Calculated properties

clean GaSb (110), neutral Te atom on Sb's site, lateral cell area of 1.58 nm² / rev-vdW-DF2//r2SCAN+rVV10 (remark: r2SCAN+rVV10 missed its lab check; may include the trapping of the dopant's carrier) / ΔE_seg from layer 6 to the surface layer, negative when the atom prefers the surface layer -0.50 eV / E_seg(6→2), negative = favourable -0.13 eV / segregation energy from the sixth atomic layer to the third atomic layer, negative if favourable 0.01 eV / segregation energy from the sixth to the fourth atomic layer, negative if favourable 0.02 eV
Cl-covered Ge(110), neutral In atom on Ge's site, lateral cell area of 1.36 nm² / rev-vdW-DF2//r2SCAN+rVV10 (remark: r2SCAN+rVV10 missed its lab check; includes the strain of a crowded layer) / ΔE_seg from layer 6 to the surface layer, negative when the atom prefers the surface layer -0.45 eV / E_seg(6→2), negative = favourable -0.13 eV / segregation energy from the sixth atomic layer to the third atomic layer, negative if favourable -0.07 eV / segregation energy from the sixth to the fourth atomic layer, negative if favourable -0.06 eV / sixth-to-top-layer segregation energy, site Cl evolved as ½ Cl2 (negative = favourable) 0.73 eV